crystal & space group & method & average distance from K to its 2 nearest neighbors [Å] \\
\hline
K2In2As2O & C2/m & HSE & 2.984 \\